Formula; Case; Functional; Remark; ¹⁷O C_Q [MHz]; Asymmetry parameter of the nuclear quadrupole interaction
amorphous InGaZnO4 (cooled at 270 K/ps); "O atom (bonded to 1 In and 3 Zn; 2.47 Å from the defect) at interstitial H (charge -1; as H on metal; nearest metals Ga at 1.7 Å, Zn at 1.8 Å, Zn at 2.6 Å, In at 3.0 Å and Ga at 3.1 Å)"; DFT-r2SCAN; "such values missed their lab check; a learned potential made the glass; usually not the lowest form at this charge"; -2.33; 0.37